| formula | symmetry | method | remark | E_mix (ref. CsSrCl3 and CsSrBr3, both Cm) [meV/atom] |
|---|---|---|---|---|
| CsSrBr2Cl | Pm | PBEsol+SOC | doubtful: it includes the strain energy of another functional's geometry | -1.980 |